| Formula | Symmetry | Method | Electronic density of states near the Fermi level (within about 0.2 eV) [states/eV per atom] | Fermi velocity averaged over the Fermi surface [10⁵ m/s] |
|---|---|---|---|---|
| SnAgAu₂ | P6̄m2 | BLYP | 0.472 | 7.782 |
| ZrTe₂ | P3̄m1 | rev-vdW-DF2 | 0.294 | 4.483 |